DFT results

crystal  case  functional  result
exit-channel complex of the gas-phase GeCl4 + In(CH3)3 → GeCl3CH3 + In(CH3)2Cl ligand exchange  spin-zero state  ωB97X-D3(BJ)  Ge-Cl distance (bond that the reaction breaks) 3.71 Å; Ge-Cl Mayer bond order (bond that the reaction breaks) 0.04; In-C distance (bond that the reaction breaks) 4.76 Å; In-C Mayer bond order (bond that the reaction breaks) 0.00; Ge-C distance (bond that the reaction forms) 1.91 Å; Ge-C Mayer bond order (bond that the reaction forms) 1.12
transition state for conversion of GeCl(NH2)3 and NH3 into Ge(NH2)4 and HCl by homogeneous vapor-phase protonolysis  S = 0 pathway, step 1 of 2  ωB97X-D3(BJ)  Ge-Cl distance (bond that the reaction breaks) 2.81 Å; Ge-Cl Mayer bond order (bond that the reaction breaks) 0.41; H-N distance (bond that the reaction breaks) 1.04 Å; H-N Mayer bond order (bond that the reaction breaks) 0.88; Ge-N distance (bond that the reaction forms) 2.00 Å; Ge-N Mayer bond order (bond that the reaction forms) 0.68